DFT results

When the (110) surface of TiRu2Pt2Al3 (P4mm) (4.4 Å film) is calculated with r2SCAN, the mean distance to the nearest neighbour is 2.523 Å, the distance between the film's outermost nuclei is 2.247 Å and the shortest distance between two atoms is 2.437 Å.